Task: estimate the r²SCAN result for Tl₂Mg₁₀Cd₄InAlSe₁₆ (space group Pm, no. 6).
Answer: formation enthalpy -1.1 eV/atom